Computed values

According to r2SCAN+rVV10, Cd1 Hg1 O2 (space group C2/m) has a bulk modulus K of 69 GPa.